Simulation summary

Crystal; Case; Functional; Remark; In 3d XPS binding energy shift vs. the mean over In atoms in the defect-free film [eV]
amorphous InGaZnO4 (cooled at 270 K/ps); "In atom (with a share of the trapped electrons; neighbours O at 2.16, 2.19, 2.19, 2.25 and 2.55 Å; nearest metal Zn at 2.63 Å; 2.0 Å from the defect) at an O vacancy (charge 0; the missing O was bonded to 1 In, 1 Ga and 2 Zn; nearest metals Zn at 1.8 Å, Ga at 1.9 Å, In at 2.0 Å, Zn at 2.5 Å and Zn at 3.7 Å)"; LAK ΔSCF on r2SCAN geometries; "not checked against measurements; a learned potential made the glass"; -0.30